At the r2SCAN meta-GGA level, trigonal As3GeHf4 [P-3m1] shows a mean atoms-in-molecules (AIM) basin volume for Hf of 14.3 Å^3, a mean atoms-in-molecules (AIM) basin volume for Ge of 24.9 Å^3 and a mean atoms-in-molecules (AIM) basin volume for As of 25.6 Å^3.